Computed values

Q: What does r2SCAN give for HfGa2-type TiAl₂ (-0.8% (100) biaxial strain)?
A: The electronic density of states near the Fermi level (within about 0.4 eV) is 0.411 states/eV per atom, the E_strained − E_unstrained is 1.723 meV atom⁻¹ and the average in-plane stress (σ_xx + σ_yy)/2 (tensile > 0) is -1.997 GPa.

Q: What does HSE06 give for Mg4Hg2STe5 in P3m1 (at 3 GPa)?
A: The electronic density of states near the Fermi level (within about 0.4 eV) is 0.154 states/eV per atom.

Task: estimate the BEEF-vdW result for TaNbW₆ in #38.
Answer: electronic density of states near the Fermi level (within about 0.4 eV) 0.413 states/eV per atom

Task: estimate the PBEsol result for ScCu₄Sb₂ in #136.
Answer: electronic density of states near the Fermi level (within about 0.4 eV) 0.368 states/eV per atom

Task: estimate the optB88-vdW result for Ta₈Co₂AlGa in #89 (-3% (001) biaxial strain).
Answer: electronic density of states near the Fermi level (within about 0.4 eV) 0.786 states/eV per atom

Task: estimate the r2SCAN+SOC result for Ag₁₃In₃ in #38.
Answer: electronic density of states near the Fermi level (within about 0.4 eV) 0.285 states/eV per atom

Task: estimate the r2SCAN-L result for TiAlV2Pd12 in I4/mmm.
Answer: electronic density of states near the Fermi level (within about 0.4 eV) 0.593 states/eV per atom and maximum atom-resolved spin moment 1.265 Bohr magnetons

Q: What does HSE06 give for Ta₃Y₂S₆ in #155?
A: The electronic density of states near the Fermi level (within about 0.4 eV) is 0.517 states/eV per atom.